DFT results

ωB97M-V//ωB97X-D3(BJ) run on gaseous PtHMe, name: hydrido(methyl)platinum (remark: not checked against measurements) finished: adiabatic ionization potential = 8.63 eV
ωB97M-V//ωB97X-D3(BJ) run on gaseous CrO2(OiPr)2, name: diisopropoxodioxochromium (remark: not checked against measurements; the double hybrid and the other functionals disagree; the ion is at best metastable) finished: adiabatic ionization potential = 9.54 eV